First-principles data

At the r2SCAN+rVV10 level, ferroelectric orthorhombic HfO2(210) on top of hexagonal GaN(11-20) shows a work of separation of 1.65 J/m², a shortest distance across of 1.89 Å and an interface dipole of -0.564 eV.
At the r2SCAN+rVV10 with HSE06 band edges level, F-43m GaSb(110) on Cmcm Ta3N5(001) shows a valence offset (film less substrate) of 1.20 eV and a conduction offset (film less substrate) of -0.423 eV.
According to r2SCAN+rVV10 with HSE06 band edges, a hexagonal MoS2(0001)/rhombohedral LaAlO3(10-14) junction, lattice match 3 has a valence offset (film less substrate) of 2.02 eV and a conduction offset (film less substrate) of -1.78 eV.
At the r2SCAN+rVV10 level, hexagonal PbI2(0001) [4H polytype] on top of rhombohedral MgB9N(0001) shows a work of separation of 0.295 J/m², a shortest distance across of 3.17 Å and an interface dipole of -0.0752 eV.